Computed values

| compound | symmetry | method | result |
|---|---|---|---|
| Ag<sub>2</sub>Pb intermetallic | P6/mmm | GGA-PBE | cell volume per atom 22.5 Å^3/atom |
| PtBi2 | P31m | GGA-PBE | formation enthalpy -0.22 eV atom⁻¹ |
| Fe<sub>4</sub>CoPtNi<sub>2</sub> intermetallic | P4/mmm | GGA-PBE | formation enthalpy 0.00 eV atom⁻¹ |
| niobium molybdenum vanadium selenide (NbMoV<sub>2</sub>Se<sub>8</sub>) | Pmmm | GGA-PBEsol | DOS near E<sub>F</sub> (about ±0.4 eV) 0.809 states/eV per atom; spin polarization ratio near the Fermi energy 14.01 % |